Calculated properties

1. titanium (Fm-3m), (110) surface, 11.5 Å film: DFT-PBE density of states within about 0.2 eV of the Fermi energy 1.515 states/eV per atom
2. AlB2-type ScB2 (P6/mmm), (11-20) surface, 7.8 Å film: DFT-PBEsol (remark: doubtful) density of states within about 0.2 eV of the Fermi energy 0.355 states/eV per atom
3. nickel, (001) surface, 12.1 Å film: DFT-PBEsol density of states within about 0.2 eV of the Fermi energy 1.653 states/eV per atom, spin polarization near the Fermi level -79.76 %, largest single-site spin moment (m_max) 0.772 μB
4. Sc2ZnAl (Fm-3m), (110) surface, 4.7 Å film: BLYP density of states within about 0.2 eV of the Fermi energy 1.270 states/eV per atom